{"compound": "the aqueous cleavage of the Ge-O bond of Ge(OH)3-OSiH3 (a cluster model of SiGe's oxide) by HF", "system": "2 further explicit waters, etchant at 1 mol/L, associative path", "method": "PBE0-D3(BJ)/SMD//B3LYP-D4", "remark": "this method missed its lab check; the change with temperature is unreliable", "log10 of the Eyring rate per bond in s⁻¹ (80 °C, 1 mol/L of etchant)": 5.8}
{"compound": "the aqueous cleavage of the Zr-O bond of Zr(OH)3-OZr(OH)3 (a cluster model of ZrO2) by F⁻", "system": "6 further explicit waters, etchant at 1 mol/L, a path on which the metal first binds the new group", "method": "PBE0-D3(BJ)/SMD//B3LYP-D4", "remark": "this method missed its lab check; the change with temperature is unreliable; the metal has fewer neighbors than in many solids, so may react far more easily than its film; the metal may hold too few waters; ωB97M-V's barriers on metals are below measured ones; forms with a further bridge, which can be much lower, were left out", "log10 of the Eyring rate per bond in s⁻¹ (80 °C, 1 mol/L of etchant)": 5.8}
{"compound": "the aqueous cleavage of the Sn-O bond of SnF3-OSn(OH)3 (a cluster model of SnO2) by HF2⁻", "system": "3 further explicit waters, etchant at 1 mol/L, a path on which the metal first binds the new group", "method": "r2SCAN-D4/SMD//B3LYP-D4", "remark": "this method missed its lab check; the change with temperature is unreliable; the metal has fewer neighbors than in many solids, so may react far more easily than its film; the metal may hold too few waters; ωB97M-V's barriers on metals are below measured ones; forms with a further bridge, which can be much lower, were left out", "log10 of the Eyring rate per bond in s⁻¹ (80 °C, 1 mol/L of etchant)": 1.0}
{"compound": "breaking of the silicon-silicon bond in SiF3-Si(OH)3 (a molecular model of silicon) by the F⁻ ion in water", "system": "3 additional explicit water molecules, 1 M etchant, associative mechanism", "method": "PBE0-D3(BJ)/SMD//B3LYP-D4", "remark": "this method missed its lab check; the change with temperature is unreliable", "log10 of the Eyring rate per bond in s⁻¹ (80 °C, 1 mol/L of etchant)": -3.2}
{"compound": "breaking of the silicon-silicon bond in Si(SiH3)(OH)2-SiH3 (a molecular model of silicon) by the F⁻ ion in water", "system": "associative path, 1 extra explicit water, 1 M etchant", "method": "ωB97M-V/C-PCM//B3LYP-D4", "remark": "this method missed its lab check; the change with temperature is unreliable; with so few waters the barrier may be far off", "log10 of the Eyring rate per bond in s⁻¹ (80 °C, 1 mol/L of etchant)": 10.1}
{"compound": "the aqueous cleavage of the Ge-O bond of Ge(OH)3-OGe(OH)3 (a cluster model of GeO2) by acid hydrolysis with H3O⁺", "system": "no further explicit waters, etchant at 1 mol/L, associative path", "method": "ωB97M-V/C-PCM//B3LYP-D4", "remark": "this method missed its lab check; the change with temperature is unreliable; with so few waters the barrier may be far off", "log10 of the Eyring rate per bond in s⁻¹ (80 °C, 1 mol/L of etchant)": 5.8, "log10 of the Eyring rate per bond in s⁻¹ (160 °C, 1 mol/L of etchant)": 7.1}
{"compound": "breaking of the Si-Ge bond in a cluster model of SiGe, SiH2(GeH3)-GeH3, on reaction with F⁻ in the aqueous phase", "system": "2 additional explicit water molecules, 1 M etchant, associative mechanism", "method": "PBE0-D3(BJ)/SMD//B3LYP-D4", "remark": "this method missed its lab check; the change with temperature is unreliable; ωB97M-V's barriers for Ge and SiGe are far above those from measured etch rates", "log10 of the Eyring rate per bond in s⁻¹ (80 °C, 1 mol/L of etchant)": 0.7}
{"compound": "Si-Si scission by OH⁻(aq) (Si model cluster: Si(SiH3)2(OH)-SiH3)", "system": "4 additional explicit water molecules, 1 M etchant, associative mechanism", "method": "PBE0-D3(BJ)/SMD//B3LYP-D4", "remark": "this method missed its lab check; the change with temperature is unreliable", "log10 of the Eyring rate per bond in s⁻¹ (80 °C, 1 mol/L of etchant)": 4.9}
{"compound": "breaking of the Si-N bond by OH⁻(aq) in SiN_x modeled as the cluster Si(OH)3-NHSi(NH2)3", "system": "3 additional explicit water molecules, 1 M etchant, associative mechanism", "method": "ωB97M-V/C-PCM//B3LYP-D4", "remark": "this method missed its lab check; the change with temperature is unreliable; ωB97M-V's Si-N barriers are far below those from measured etch rates", "log10 of the Eyring rate per bond in s⁻¹ (80 °C, 1 mol/L of etchant)": 2.8}
{"compound": "acetic acid attack in water that cleaves the Al–N bond of an Al(OH)2(H2O)-NHAl(OH)2(H2O) cluster used to model AlN", "system": "3 additional explicit waters, etchant concentration 1 mol/L, via initial coordination of the entering group to the metal", "method": "LC-ωPBE-D3(BJ)/SMD//B3LYP-D4", "remark": "this method missed its lab check; the change with temperature is unreliable; rough, as its top isn't a saddle; the metal has fewer neighbors than in many solids, so may react far more easily than its film; the metal may hold too few waters; ωB97M-V's barriers on metals are below measured ones; forms with a further bridge, which can be much lower, were left out", "log10 of the Eyring rate per bond in s⁻¹ (80 °C, 1 mol/L of etchant)": 5.1}
{"compound": "wet-etch step in which H3PO4 in water breaks the Mo-O bond of the MoO3 cluster model MoO2(OH)-OMoO2OH", "system": "4 additional explicit waters, etchant concentration 1 mol/L, via initial coordination of the entering group to the metal", "method": "r2SCAN-D4/SMD//B3LYP-D4", "remark": "this method missed its lab check; the change with temperature is unreliable; the metal has fewer neighbors than in many solids, so may react far more easily than its film; the metal may hold too few waters; ωB97M-V's barriers on metals are below measured ones; forms with a further bridge, which can be much lower, were left out", "log10 of the Eyring rate per bond in s⁻¹ (80 °C, 1 mol/L of etchant)": 6.8, "log10 of the Eyring rate per bond in s⁻¹ (160 °C, 1 mol/L of etchant)": 7.7}
{"compound": "wet-etch step in which HF in water breaks the Si-O bond of the SiO2 cluster model SiF3-OSiH3", "system": "4 additional explicit water molecules, 1 M etchant, associative mechanism", "method": "ωB97M-V/C-PCM//B3LYP-D4", "remark": "this method missed its lab check; the change with temperature is unreliable", "log10 of the Eyring rate per bond in s⁻¹ (80 °C, 1 mol/L of etchant)": 6.2}
{"compound": "the aqueous cleavage of the Si-O bond of Si(OH)3-OC(O)CH3 (a cluster model of deposited SiO2) by HF2⁻", "system": "3 further explicit waters, etchant at 1 mol/L, associative path", "method": "ωB97M-V/C-PCM//B3LYP-D4", "remark": "this method missed its lab check; the change with temperature is unreliable", "log10 of the Eyring rate per bond in s⁻¹ (80 °C, 1 mol/L of etchant)": 7.1}
{"compound": "aqueous cleavage of the Si-Sb bond of Si(OH)3-SbH2 (a cluster model of antimony-doped silicon) by F⁻", "system": "3 additional explicit water molecules, 1 M etchant, associative mechanism", "method": "PBE0-D3(BJ)/SMD//B3LYP-D4", "remark": "this method missed its lab check; the change with temperature is unreliable", "log10 of the Eyring rate per bond in s⁻¹ (80 °C, 1 mol/L of etchant)": 4.5}
{"compound": "HF2⁻ attack on a SiH2(GeH3)-OH cluster representing SiGe with Si–O bond rupture in aqueous medium", "system": "3 additional explicit water molecules, 1 M etchant, associative mechanism", "method": "PBE0-D3(BJ)/SMD//B3LYP-D4", "remark": "this method missed its lab check; the change with temperature is unreliable; rough, as its top isn't a saddle", "log10 of the Eyring rate per bond in s⁻¹ (80 °C, 1 mol/L of etchant)": 3.9}
{"compound": "the aqueous cleavage of the Si-Si bond of SiF3-SiH(SiH3)2 (a cluster model of silicon) by OH⁻", "system": "3 further explicit waters, etchant at 1 mol/L, associative path", "method": "LC-ωPBE-D3(BJ)/SMD//B3LYP-D4", "remark": "this method missed its lab check; the change with temperature is unreliable", "log10 of the Eyring rate per bond in s⁻¹ (80 °C, 1 mol/L of etchant)": 2.2}